Calculated properties

C$_4$Hf$_5$N (R$\bar{3}$m), +1.2% biaxial strain parallel to (0001) | r2SCAN | strain perpendicular to the (0001) plane: -0.566 %
NbSSe$_3$W (P3m1), +1% biaxial strain parallel to (0001) | r²SCAN+D3(BJ) | strain perpendicular to the (0001) plane: -0.304 %
Co$_2$NiSi$_6$ (P$\bar{3}$m1), -0.5% biaxial strain parallel to (0001) | PBEsol | strain perpendicular to the (0001) plane: 0.344 %
ordered Mg$_{0.5}$Zn$_{0.5}$O (P3m1), +0.5% biaxial strain parallel to (0001) | PBE | strain perpendicular to the (0001) plane: -0.523 %
Hg$_3$S$_5$SeZn$_3$ (P3m1), +2% biaxial strain parallel to (0001) | PBEsol | strain perpendicular to the (0001) plane: -1.452 %
ordered Mg$_{0.625}$Zn$_{0.375}$O (R3m), -0.5% biaxial strain parallel to (0001) | PBE | strain perpendicular to the (0001) plane: 0.205 %
ordered Cd$_{0.25}$Zn$_{0.75}$Te (P3m1), -1.2% biaxial strain parallel to (0001) | PBEsol | strain perpendicular to the (0001) plane: 0.724 %
Mo$_2$SSe$_2$Te (P3m1), +1.6% biaxial strain parallel to (0001) | PBE+D3(BJ) | strain perpendicular to the (0001) plane: -0.634 %
Zn2NCl (P3m1), +1% biaxial strain in the (0001) plane | PBE+D3(BJ) | strain perpendicular to the (0001) plane: -0.507 %
D019 GaTi$_3$, +1.5% biaxial strain parallel to (0001) | PBEsol | strain perpendicular to the (0001) plane: -0.926 %
ordered Na$_{0.5}$Li$_{0.5}$Te (P6$_3$/mmc), -0.75% biaxial strain parallel to (0001) | PBEsol | strain perpendicular to the (0001) plane: 0.187 %
CdMnSSe (R3m), -2% biaxial strain parallel to (0001) | PBEsol | strain perpendicular to the (0001) plane: 1.994 %